Crystal	System	Functional	Remark	RA_doped − RA_clean [fΩ m²]	ASR (area-specific resistance) [fΩ m²]	Mean electron reflectivity [%]	Landauer–Büttiker conductance per unit area [×10¹⁵ S/m²]
F solute at the Σ9 (221)[1-10] STGB in fcc Ir	taking the place of iridium atoms, 1.13 solute atoms per square nanometre	PBEsol + SOC + Landauer transport	the same calculation in r2SCAN missed its lab check on pure metals' clean boundaries; may not be converged	0.012	0.684	56.1	0.8212